DFT results

Calculations on Fe2 Ni3(001) surface (No. 71) (t_film = 12.6 Å) with GGA-PBE yield a surface energy of 2.31 J/m2.